Simulation summary

## La2Mg3Cu9 in #21
r2SCAN results
reflectance at a wavelength of 450 nm: 59 %
reflectance at a wavelength of 550 nm: 58 %
reflectance at a wavelength of 633 nm: 61 %
reflectance at a wavelength of 650 nm: 63 %

## Ba2Ru2As2N in C2/m
r2SCAN results
reflectance at a wavelength of 450 nm: 40 %
reflectance at a wavelength of 550 nm: 43 %
reflectance at a wavelength of 633 nm: 43 %
reflectance at a wavelength of 650 nm: 43 %

## VMnB in #189
r2SCAN results
reflectance at a wavelength of 450 nm: 65 %
reflectance at a wavelength of 550 nm: 59 %
reflectance at a wavelength of 633 nm: 61 %
reflectance at a wavelength of 650 nm: 62 %

## delta′-LiAl3
r2SCAN results
reflectance at a wavelength of 450 nm: 80 %
reflectance at a wavelength of 550 nm: 75 %
reflectance at a wavelength of 633 nm: 75 %
reflectance at a wavelength of 650 nm: 74 %